First-principles data

| compound | symmetry | theory | remark | enthalpy of formation [eV atom⁻¹] |
|---|---|---|---|---|
| WCo$_4$Al$_5$ | P4/mmm | AM05 | doubtful: it includes the strain energy of another functional's geometry | -0.47 |
| Ga4In4P5As3 | Pmm2 | PET-OMat-S (machine-learned potential) | - | -0.28 |
| Ba$_7$In$_3$O$_2$ | Cmmm | SevenNet-l3i5 (machine-learned potential) | - | -1.11 |
| NaSr3Pd | I4mm | r2SCAN | - | -0.22 |
| Ir$_3$P$_2$ | P$\bar{4}$m2 | MS0 | doubtful: it includes the strain energy of another functional's geometry | -0.13 |
| Sc$_4$CoAg$_2$Ga | R$\bar{3}$m | PET-OMat-S (machine-learned potential) | - | -0.37 |
| TaMo$_2$PtSe$_8$ | P2/m | rev-vdW-DF2 | - | -0.42 |
| Pb$_2$HgSnS$_4$ | Pmm2 | LDA | doubtful: it includes the strain energy of another functional's geometry | -0.45 |
| Hf$_2$ZrO | Cc | r²SCAN+D3(BJ) | - | -1.51 |
| V$_3$Re$_4$ | R$\bar{3}$ | r2SCAN | - | -0.37 |
| CaPdAl$_2$Ge | I4mm | PBEsol | - | -0.71 |
| Pb$_3$ZnS$_4$ | P$\bar{4}$3m | HSE06 | - | -0.42 |